Computed values

With r2SCAN meta-GGA, we obtain for NiNbTi4 (P4/mmm) a small-sphere absorption in water over the 400–700 nm range of 15 μm²/μm³ and a small-sphere absorption in water over the 700–1350 nm range of 3.9 μm²/μm³.
With r2SCAN meta-GGA, we obtain for GaMnNb6 (Pm-3) a small-sphere absorption in water over the 400–700 nm range of 12 μm²/μm³ and a small-sphere absorption in water over the 700–1350 nm range of 2.8 μm²/μm³.
With r2SCAN meta-GGA, we obtain for Rh2Mg9Ba (I41/amd) a small-sphere absorption in water over the 400–700 nm range of 22 μm²/μm³ and a small-sphere absorption in water over the 700–1350 nm range of 4.6 μm²/μm³.
With r2SCAN meta-GGA, we obtain for Co2FeW (Fm-3m) a small-sphere absorption in water over the 400–700 nm range of 8.1 μm²/μm³ and a small-sphere absorption in water over the 700–1350 nm range of 4.1 μm²/μm³.
Calculations on Ca2RhCuSn4 (Amm2) with r2SCAN meta-GGA yield a small-sphere absorption in water over the 400–700 nm range of 15 μm²/μm³ and a small-sphere absorption in water over the 700–1350 nm range of 6.7 μm²/μm³.
With r2SCAN meta-GGA, we obtain for Zn3Pd8P2 (Cmmm) a small-sphere absorption in water over the 400–700 nm range of 19 μm²/μm³ and a small-sphere absorption in water over the 700–1350 nm range of 4.5 μm²/μm³.
Calculations on Fe3VSc2 (P63/mmc) with r2SCAN meta-GGA yield a small-sphere absorption in water over the 400–700 nm range of 13 μm²/μm³ and a small-sphere absorption in water over the 700–1350 nm range of 4.7 μm²/μm³.
Calculations on Al3Er2Si2 (C2/m) with r2SCAN meta-GGA yield a small-sphere absorption in water over the 400–700 nm range of 10 μm²/μm³ and a small-sphere absorption in water over the 700–1350 nm range of 4.2 μm²/μm³.
With r2SCAN meta-GGA, we obtain for Mn3Co (Cmcm) a small-sphere absorption in water over the 400–700 nm range of 9.8 μm²/μm³ and a small-sphere absorption in water over the 700–1350 nm range of 4.0 μm²/μm³.
Calculations on Zn5AuZr6 (Immm) with r2SCAN meta-GGA yield a small-sphere absorption in water over the 400–700 nm range of 14 μm²/μm³ and a small-sphere absorption in water over the 700–1350 nm range of 5.2 μm²/μm³.
With r2SCAN+rVV10, we obtain for PdCu2SiTe4 (I-42m) a small-sphere absorption in water over the 400–700 nm range of 13 μm²/μm³ and a small-sphere absorption in water over the 700–1350 nm range of 15 μm²/μm³.
With r2SCAN meta-GGA, we obtain for Pd9La2Sr (R-3m) a small-sphere absorption in water over the 400–700 nm range of 15 μm²/μm³ and a small-sphere absorption in water over the 700–1350 nm range of 4.5 μm²/μm³.
Calculations on Ru5Ta2Si (Pbam) with r2SCAN meta-GGA yield a small-sphere absorption in water over the 400–700 nm range of 6.3 μm²/μm³ and a small-sphere absorption in water over the 700–1350 nm range of 3.9 μm²/μm³.
With r2SCAN meta-GGA, we obtain for Ag2Pd3Y2 (C2/m) a small-sphere absorption in water over the 400–700 nm range of 18 μm²/μm³ and a small-sphere absorption in water over the 700–1350 nm range of 8.0 μm²/μm³.
Calculations on Y2Zn12Ga5 (R-3m) with r2SCAN meta-GGA yield a small-sphere absorption in water over the 400–700 nm range of 7.8 μm²/μm³ and a small-sphere absorption in water over the 700–1350 nm range of 2.8 μm²/μm³.
Calculations on Ta2BP (P63/mmc) with r2SCAN meta-GGA yield a small-sphere absorption in water over the 400–700 nm range of 12 μm²/μm³ and a small-sphere absorption in water over the 700–1350 nm range of 4.8 μm²/μm³.
With r2SCAN+rVV10, we obtain for AlMgCu2Te4 (I-42m) a small-sphere absorption in water over the 400–700 nm range of 1.9 μm²/μm³ and a small-sphere absorption in water over the 700–1350 nm range of 15 μm²/μm³.
Calculations on GaAgZr2 (Fm-3m) with r2SCAN meta-GGA yield a small-sphere absorption in water over the 400–700 nm range of 16 μm²/μm³ and a small-sphere absorption in water over the 700–1350 nm range of 4.6 μm²/μm³.
Calculations on Co3SrGe2 (P63/mmc) with r2SCAN meta-GGA yield a small-sphere absorption in water over the 400–700 nm range of 21 μm²/μm³ and a small-sphere absorption in water over the 700–1350 nm range of 5.8 μm²/μm³.
Calculations on V5RhIr4 (P4/mmm) with r2SCAN meta-GGA yield a small-sphere absorption in water over the 400–700 nm range of 7.6 μm²/μm³ and a small-sphere absorption in water over the 700–1350 nm range of 4.0 μm²/μm³.
With r2SCAN meta-GGA, we obtain for SrMn3Ge2 (P63/mmc) a small-sphere absorption in water over the 400–700 nm range of 16 μm²/μm³ and a small-sphere absorption in water over the 700–1350 nm range of 8.0 μm²/μm³.
Calculations on ScPdBaSe3 (P21/m) with r2SCAN+rVV10 yield a small-sphere absorption in water over the 400–700 nm range of 8.1 μm²/μm³ and a small-sphere absorption in water over the 700–1350 nm range of 5.3 μm²/μm³.
With r2SCAN meta-GGA, we obtain for AlZn3La3 (C2/m) a small-sphere absorption in water over the 400–700 nm range of 19 μm²/μm³ and a small-sphere absorption in water over the 700–1350 nm range of 4.6 μm²/μm³.
With r2SCAN meta-GGA, we obtain for Zn4Ni2Ba3 (C2/m) a small-sphere absorption in water over the 400–700 nm range of 25 μm²/μm³ and a small-sphere absorption in water over the 700–1350 nm range of 6.0 μm²/μm³.